Formula, Functional, Remark, Result
Si1−xGex (x = 0.90625)/Si0.59375Ge0.28125Sn0.125 heterojunction (substrate: Si0.75Ge0.25(110)), HSE06+SOC, -, conduction band offset of Si0.59375Ge0.28125Sn0.125 with respect to Si0.09375Ge0.90625 -0.348 eV; valence band offset of Si0.09375Ge0.90625 with respect to Si0.59375Ge0.28125Sn0.125 0.228 eV; calculated bandgap of Si0.09375Ge0.90625 0.513 eV; calculated bandgap of Si0.59375Ge0.28125Sn0.125 0.394 eV
In0.875Al0.125As0.9375Sb0.0625/InxAl1−xSb (x = 0.25) heterojunction (substrate: In0.25Al0.75Sb(110)), HSE06+SOC, a layer has next to no gap, conduction band offset of In0.25Al0.75Sb with respect to In0.875Al0.125As0.9375Sb0.0625 1.57 eV; valence band offset of In0.875Al0.125As0.9375Sb0.0625 with respect to In0.25Al0.75Sb -0.169 eV; calculated bandgap of In0.875Al0.125As0.9375Sb0.0625 0.0126 eV; calculated bandgap of In0.25Al0.75Sb 1.41 eV
InxGa1−xAs (x = 0.875)/AlAs1−xSbx (x = 0.5625) heterojunction (substrate: In0.625Al0.375As(001)), HSE06+SOC, -, conduction band offset of AlAs0.4375Sb0.5625 with respect to In0.875Ga0.125As 1.09 eV; valence band offset of In0.875Ga0.125As with respect to AlAs0.4375Sb0.5625 0.0661 eV; calculated bandgap of In0.875Ga0.125As 0.362 eV; calculated bandgap of AlAs0.4375Sb0.5625 1.52 eV
Si0.84375Ge0.15625/Si on Si(110), HSE06+SOC, -, conduction band offset of Si with respect to Si0.84375Ge0.15625 -0.0412 eV; valence band offset of Si0.84375Ge0.15625 with respect to Si 0.171 eV; calculated bandgap of Si0.84375Ge0.15625 0.993 eV; calculated bandgap of Si 1.12 eV
InxGa1−xAs (x = 0.875)/In0.3125Al0.6875As0.5Sb0.5 heterojunction (substrate: In0.375Al0.625As(001)), HSE06+SOC, -, conduction band offset of In0.3125Al0.6875As0.5Sb0.5 with respect to In0.875Ga0.125As 1.07 eV; calculated bandgap of In0.875Ga0.125As 0.376 eV; calculated bandgap of In0.3125Al0.6875As0.5Sb0.5 1.22 eV
In0.5Al0.5As/In0.4375Ga0.5625Sb on InAs(001), HSE06+SOC, -, conduction band offset of In0.4375Ga0.5625Sb with respect to In0.5Al0.5As 0.191 eV; valence band offset of In0.5Al0.5As with respect to In0.4375Ga0.5625Sb -0.885 eV; calculated bandgap of In0.5Al0.5As 1.03 eV; calculated bandgap of In0.4375Ga0.5625Sb 0.333 eV
Ge/Ge1−xSnx (x = 0.125) heterojunction (substrate: Ge0.875Sn0.125(001)), HSE06+SOC, -, conduction band offset of Ge0.875Sn0.125 with respect to Ge -0.115 eV; valence band offset of Ge with respect to Ge0.875Sn0.125 -0.0178 eV; calculated bandgap of Ge 0.401 eV; calculated bandgap of Ge0.875Sn0.125 0.268 eV
In0.125Ga0.875As0.1875Sb0.8125/Al0.5Ga0.5As0.25Sb0.75 heterojunction (substrate: Al0.5Ga0.5As0.25Sb0.75(001)), HSE06+SOC, -, conduction band offset of Al0.5Ga0.5As0.25Sb0.75 with respect to In0.125Ga0.875As0.1875Sb0.8125 0.506 eV; valence band offset of In0.125Ga0.875As0.1875Sb0.8125 with respect to Al0.5Ga0.5As0.25Sb0.75 0.300 eV; calculated bandgap of In0.125Ga0.875As0.1875Sb0.8125 0.451 eV; calculated bandgap of Al0.5Ga0.5As0.25Sb0.75 1.26 eV
NaTaxNb1−xO3 (x = 0.25)/SrTiO3 heterojunction (substrate: La0.5Y0.5Ga0.25Sc0.75O3(001)), a dielectric-dependent hybrid+SOC, this method failed a lab check: barrier for electrons, conduction band offset of SrTiO3 with respect to NaTa0.25Nb0.75O3 0.314 eV
Hg0.375Zn0.625S0.25Te0.75/MgS on Zn0.5625Cd0.4375Se(110), HSE06+SOC, -, conduction band offset of MgS with respect to Hg0.375Zn0.625S0.25Te0.75 0.731 eV; valence band offset of Hg0.375Zn0.625S0.25Te0.75 with respect to MgS 2.31 eV; calculated bandgap of Hg0.375Zn0.625S0.25Te0.75 0.993 eV; calculated bandgap of MgS 4.03 eV
ZnxCd1−xSe (x = 0.4375)/Cd0.375Mg0.625S0.4375Se0.5625 heterojunction (substrate: InP(001)), HSE06+SOC, -, conduction band offset of Cd0.375Mg0.625S0.4375Se0.5625 with respect to Zn0.4375Cd0.5625Se 0.499 eV; valence band offset of Zn0.4375Cd0.5625Se with respect to Cd0.375Mg0.625S0.4375Se0.5625 0.660 eV; calculated bandgap of Zn0.4375Cd0.5625Se 1.68 eV; calculated bandgap of Cd0.375Mg0.625S0.4375Se0.5625 2.84 eV
In0.25Ga0.75As0.3125P0.6875/InxAl1−xP (x = 0.25) heterojunction (substrate: In0.25Al0.75P(001)), HSE06+SOC, -, conduction band offset of In0.25Al0.75P with respect to In0.25Ga0.75As0.3125P0.6875 -0.262 eV; valence band offset of In0.25Ga0.75As0.3125P0.6875 with respect to In0.25Al0.75P 0.637 eV; calculated bandgap of In0.25Ga0.75As0.3125P0.6875 1.82 eV; calculated bandgap of In0.25Al0.75P 2.20 eV